Computed values

At the PBE+U level, hexagonal Rb<sub>2</sub>Mn<sub>3</sub>SnO<sub>9</sub> (space group P6<sub>3</sub>/m) shows a unit cell dimension a of 7.454 Å and a unit cell dimension c of 10.55 Å.

At the PBEsol level, monoclinic Au<sub>10</sub>InBi (space group C2) (-1.5% equibiaxial strain in (100)) shows a unit cell dimension a of 10.27 Å, a length of lattice vector b of 4.957 Å, a unit cell dimension c of 8.968 Å, a ρ<sub>calc</sub> of 17.47 g/cm³, a mean nearest-neighbor separation of 2.856 Å and a minimum first-shell coordination distance d<sub>min</sub> of In of 2.852 Å.

At the PBE level, monoclinic Al<sub>12</sub>As<sub>9</sub>SbP<sub>2</sub> (space group Pm) shows a unit cell dimension a of 7.014 Å, a length of lattice vector b of 8.112 Å, a unit cell dimension c of 9.922 Å, a ρ<sub>calc</sub> of 3.476 g/cm³, a mean nearest-neighbor separation of 2.453 Å and a β (conventional cell) of 90.07 deg.

According to PBEsol, CrFeCo4Ge2 (space group R-3m) (-1% biaxial strain in the (0001) plane) has a unit cell dimension a of 3.966 Å, a unit cell dimension c of 19.72 Å, a ρ<sub>calc</sub> of 9.066 g/cm³, a mean nearest-neighbor separation of 2.416 Å, a minimum first-shell coordination distance d<sub>min</sub> of Ge of 2.406 Å and a d<sub>max</sub> from Ge to its first coordination shell of 2.844 Å.